Simulation summary

The neutral point defect Pᵢ in Y₈As₃PS₃ (No. 166) (30-atom cell) was studied in MVS, where its density of states within about 0.4 eV of the Fermi energy equals 0.309 states/eV per atom.

Within r2SCAN, the point defect Co_Ru in Ta₂RuPt (No. 139) (1 in 8) is found to have a density of states within about 0.4 eV of the Fermi energy of 0.697 states/eV per atom.